{"compound": "tetragonal SrTiO3", "space_group": "I4/mcm", "system": "substitutional Cu impurity at the Ti site, charge -1, spin 1, about C1 symmetry, nucleus: Sr with 12 O at 2.67 to 2.87 Å, 3.34 Å from the atom with the most spin, mean of 6 alike", "method": "PBEsol on HSE06 geometries", "remark": "some of the distortion may be the host's own; the isotropic part lacks core polarization", "isotropic HFC of ⁸⁷Sr [MHz]": 0.53, "axial hyperfine constant b(⁸⁷Sr) (with A∥ = a + 2b) [MHz]": -0.04}